Computed values

Task: estimate the DFT (r2SCAN) result for AgUVO₆ in P2₁/c.
Answer: ⟨q_Bader⟩(Ag) 0.80 e, ⟨q_Bader⟩(U) 3.05 e, ⟨q_Bader⟩(V) 2.28 e and ⟨q_Bader⟩(O) -1.02 e

Task: estimate the DFT (r2SCAN) result for Tl₂Zr(AsO₄)₂ in P3̄.
Answer: ⟨q_Bader⟩(Tl) 0.83 e, ⟨q_Bader⟩(Zr) 2.79 e, ⟨q_Bader⟩(As) 2.85 e and ⟨q_Bader⟩(O) -1.27 e

Q: What does r2SCAN+rVV10 give for CsCdBi in P4/nmm?
A: The ⟨q_Bader⟩(Cs) is 0.66 e, the ⟨q_Bader⟩(Cd) is 0.23 e and the ⟨q_Bader⟩(Bi) is -0.90 e.

Task: estimate the DFT (r2SCAN) result for RbEr₂Cu₃Se₅ in Cmcm.
Answer: ⟨q_Bader⟩(Rb) 0.81 e, ⟨q_Bader⟩(Er) 1.87 e, ⟨q_Bader⟩(Cu) 0.35 e and ⟨q_Bader⟩(Se) -1.12 e